HSE06 predicts that orthorhombic In1 Ta3 [Cmmm, No. 65] (remark: doubtful: it includes the strain energy of another functional's geometry) has a formation energy from the elements of 0.03 eV per atom. LDA predicts that tetragonal Ge1 Hg2 P4 Pb1 [I-4, No. 82] has a formation energy from the elements of 0.08 eV per atom. r2SCAN+D3(BJ) predicts that tetragonal Mg2 Pt3 W1 [P4/mmm, No. 123] has a formation energy from the elements of -0.65 eV per atom. BEEF-vdW predicts that hexagonal Ba1 Mg3 Te4 [P63/mmc, No. 194] has a formation energy from the elements of -1.00 eV per atom. RPA@r2SCAN predicts that tetragonal Fe2 Ga1 V1 [P4/mmm, No. 123] has a formation energy from the elements of -0.21 eV per atom. LDA gives MgAgInAl [Cm] a formation energy from the elements of -0.06 eV per atom. r²SCAN gives tetragonal Nb2 Sn1 Ti1 [P42/mmc, No. 131] a formation energy from the elements of -0.25 eV per atom. PBEsol predicts that orthorhombic Pd1 Si2 [Pnnm, No. 58] has a formation energy from the elements of -0.32 eV per atom. HSE06 predicts that trigonal Al2 As2 In1 N1 [P3m1, No. 156] (remark: doubtful: it includes the strain energy of another functional's geometry) has a formation energy from the elements of -0.32 eV per atom. PBEsol predicts that rhombohedral O6 Pb1 Sc2 Zr1 [R3, No. 146] has a formation energy from the elements of -3.03 eV per atom. HSE06 gives orthorhombic Ag2 Au3 Ni3 [Fmm2, No. 42] (remark: doubtful: the cell isn't fully relaxed) a formation energy from the elements of 0.07 eV per atom. r²SCAN gives tetragonal Rh1 Sc2 Sn1 [P4/mmm, No. 123] a formation energy from the elements of -0.82 eV per atom.